Calculated properties

1. 1T-ZrS2 (P-3m1): r2SCAN+rVV10 electronic dielectric constant 8.06; vs experiment: electronic permittivity = 9.23 (in the basal plane, infrared reflectivity)